Crystal & System & Functional & Remark & Result \\
\hline
Mn solute at the Σ19(331)[1-10] STGB in fcc Cu & solute in place of Cu, solute density per area 0.9 nm⁻² & PBEsol + Landauer transport & the same calculation in r2SCAN missed its lab check on pure metals' clean boundaries; the functionals differ widely on the added resistance; what a magnetic solute adds depends strongly on the functional; may not be converged & additional specific resistance due to the solute 0.035 fΩ m²; resistance–area product (RA) 0.287 fΩ m²; mean electron reflection probability 24.9 %; ballistic Landauer conductance per unit area 0.8687 ×10¹⁵ S/m² \\
gaseous Rh(SiH3)(CO)2 & name: dicarbonyl(silyl)rhodium & G0W0@ωB97X-D3(BJ)//ωB97X-D3(BJ) & not checked against measurements & electron binding energy of occupied level 1, numbered downward from the highest with degenerate levels taken together 8.0 eV; electron binding energy of occupied level 2, numbered downward from the highest with degenerate levels taken together 8.6 eV; electron binding energy of occupied level 3, numbered downward from the highest with degenerate levels taken together 9.3 eV; electron binding energy of occupied level 4, numbered downward from the highest with degenerate levels taken together 9.8 eV; electron binding energy of occupied level 5, numbered downward from the highest with degenerate levels taken together 10.4 eV; electron binding energy of occupied level 6, numbered downward from the highest with degenerate levels taken together 12.0 eV \\
amorphous InGaZnO4 of low density (5.24 g/cm³) & Zn atom (neighbours O at 1.86 and 2.00 Å; H at 1.64 Å; nearest metal Ga at 2.74 Å; 1.59 Å from the defect) at an O vacancy holding one H (charge 0; as H on metal; the missing O was bonded to 2 Ga and 1 Zn; nearest metals Zn at 1.6 Å, Ga at 1.9 Å, Ga at 2.7 Å, Zn at 2.8 Å and Zn at 3.6 Å) & r2SCAN & a learned potential made the glass; this form is never the stable one in HSE06 & s contribution to the local spin moment in the PAW sphere 0.001 electrons; atomic p spin population (PAW sphere) 0.036 electrons; d-orbital spin population in the atom's PAW sphere 0.022 electrons \\
amorphous mixed oxide of indium, gallium and zinc in the atomic proportions 2:3:1 & Ga atom (bonded to 4 O; 3.59 Å from the defect) at interstitial H (charge +1; as a hydroxyl; nearest metals Ga at 2.6 Å, In at 2.7 Å, In at 2.7 Å, Zn at 3.2 Å and Ga at 3.2 Å) & LAK on r2SCAN geometries & such values missed their lab check; a learned potential made the glass; includes a lasting rearrangement of the glass & ⁷¹Ga QCC (C_Q) 11.3 MHz \\